When a surface In atom (bonded to 3 P, and to N of the adsorbate; 2.4 Å below the adsorbate-free surface's top heavy atom) beside reacted NF3 (split into N (on In and P), 2 × F (on P) and F (on In)) on clean (110)-oriented InP surface (at a coverage of 0.68/nm²) is calculated with HSE06 ΔSCF on r²SCAN+rVV10 geometries (remark: its lab check passed, but had no case like this; other products may be lower), the In 3d5/2 chemical shift referenced to the substrate's own In 3d5/2 line is 0.23 eV.